DFT results

B1 niobium monocarbide, +3% biaxial strain in the (001) plane
functional: GGA-PBEsol
DOS within ~0.2 eV of EF: 0.384 states/eV per atom
mean Fermi velocity ⟨vF⟩: 7.826 10⁵ m/s
intraband plasma frequency ωp (isotropic average): 7.321 eV
in-plane Drude plasma frequency: 7.236 eV
ħω_p,c: 7.488 eV
ρ × λ (directional average): 7.268 10⁻¹⁶ Ω m²